Computed values

Q: What does optB88-vdW give for GeSi₃C₃Sn (C2) (remark: doubtful: it includes the strain energy of another functional's geometry)?
A: The enthalpy of formation is 0.28 eV atom⁻¹.